First-principles data

| Formula | Symmetry | System | Functional | Result |
|---|---|---|---|---|
| ZnSnAsSb | R3m | - | DFT (PBEsol) | lowest optical phonon at the zone centre (negative if imaginary) 38.32 cm⁻¹; mean lattice thermal conductivity at 300 K 9.147 W/(m K); lattice thermal conductivity across the c axis at 300 K 11.07 W/(m K); lattice thermal conductivity along the c axis at 300 K 5.292 W/(m K); mean lattice thermal conductivity at 300 K with a single isotope of each element 9.364 W/(m K) |
| hexagonal diamond elemental silicon | P6_3/mmc | - | HSE12 | lowest optical phonon at the zone centre (negative if imaginary) 112.0 cm⁻¹ |
| Be2PbS3 | P-3m1 | - | PET-OMat-S (machine-learned potential) | lowest optical phonon at the zone centre (negative if imaginary) -224.5 cm⁻¹ |
| Mg3GeTe4 | I-42m | - | DFT (PBEsol) | lowest optical phonon at the zone centre (negative if imaginary) 39.03 cm⁻¹; mean electronic relative permittivity 7.352; long-wavelength refractive index (mean over directions) 2.711 |
| CoAl4 | R-3m | - | PET-OMat-S (machine-learned potential) | lowest optical phonon at the zone centre (negative if imaginary) 77.13 cm⁻¹ |
| paraguanajuatite (dibismuth triselenide) | - | - | DFT-LDA | lowest optical phonon at the zone centre (negative if imaginary) 46.07 cm⁻¹ |
| CuIn2PSe2 | I-4m2 | P = 2 GPa | BLYP+SOC | lowest optical phonon at the zone centre (negative if imaginary) 50.12 cm⁻¹ |
| Sr3CaAu | Pm-3m | - | vdW-DF-cx | lowest optical phonon at the zone centre (negative if imaginary) 43.13 cm⁻¹ |
| full-Heusler MnRh2Ti | - | same cell size and shape as MnRh2Ga | DFT (PBEsol) | lowest optical phonon at the zone centre (negative if imaginary) 206.2 cm⁻¹ |
| SnGe7 | P-4m2 | - | DFT-LDA | lowest optical phonon at the zone centre (negative if imaginary) 56.91 cm⁻¹ |
| ScPtAg2 | P4/mmm | P = 10 GPa | DFT (PBEsol) | lowest optical phonon at the zone centre (negative if imaginary) 107.6 cm⁻¹ |
| In5N2AsSb2 | Cm | - | PET-MAD-S 1.6 (machine-learned potential) | lowest optical phonon at the zone centre (negative if imaginary) 44.51 cm⁻¹ |
| Ti4IrAu | P4/mmm | - | MACE-MPA-0 (machine-learned potential) | lowest optical phonon at the zone centre (negative if imaginary) 73.21 cm⁻¹ |
| magnesium boronitride | P4/mmm | P = 8 GPa | PET-MAD-S 1.6 (machine-learned potential) | lowest optical phonon at the zone centre (negative if imaginary) 153.4 cm⁻¹; mean lattice thermal conductivity at 300 K 26.95 W/(m K); lattice thermal conductivity across the c axis at 300 K 32.12 W/(m K); lattice thermal conductivity along the c axis at 300 K 16.60 W/(m K); mean lattice thermal conductivity at 300 K with a single isotope of each element 28.66 W/(m K) |
| Pt3Se8 | R-3 | - | SevenNet-0 (machine-learned potential) | lowest optical phonon at the zone centre (negative if imaginary) 31.98 cm⁻¹ |
| CaY2S3O | Cm | - | SevenNet-0 (machine-learned potential) | lowest optical phonon at the zone centre (negative if imaginary) 88.33 cm⁻¹ |